compound	symmetry	case	functional	remark	surface formation energy [J/m²]
VAlO3	P21/m	(100) surface, 9.8 Å film	r2SCAN	not the ground state	1.58